Task: estimate the r2SCAN with HSE06 band edges result for Al on Nb's site in Ba2AlNbO6 (Fm-3m).
Answer: unpaired electrons (charge +1) 1

Q: What does r2SCAN with HSE06 band edges give for a vacancy on the W sublattice in WO$_{3}$ (Pbcm, No. 57) (remark: The perfect crystal gains by a distortion that a defect or a carrier set off in the larger supercell, so it is probably unstable at 0 K, and these numbers are for the undistorted form)?
A: The unpaired electrons (charge +2) is 2.

Task: estimate the r2SCAN with HSE06 band edges result for a Mo interstitial in MoY$_{6}$O$_{12}$ (R$\bar{3}$, No. 148) (remark: further charges may be stable).
Answer: unpaired electrons (charge +2) 2